Calculated properties

formula	method	remark	reaction energy with each species adsorbed separately [eV]
CH3OH* + Br* → CH3O* + HBr* on Mo(321)	optB88-vdW//rev-vdW-DF2	not checked against measurements	0.99
the reaction CCHCH(O)CCC* → CCCCHO* + CHC* on Ru(10-11)	r²SCAN+rVV10//rev-vdW-DF2	not checked against measurements	-0.74